Simulation summary

| formula | functional | V/N [Å3/atom] |
|---|---|---|
| B27 titanium monosilicide | LDA | 14.1 |